rev-vdW-DF2 gives the band of the antisymmetric Ru-C stretch of CH bonded to two C and Ru (the lower in wavenumber of 2 such; one mode per cell) at the reacting site after the step Ru(EtCp)2 → C14H17Ru* + H* (Ru(EtCp)2 dissociates at a C-H bond of an ethyl's CH3) on bare Ir(111) (1.0 nm² cell) (remark: the product may have lower forms) a mean length of the stretching bonds of 2.187 Å.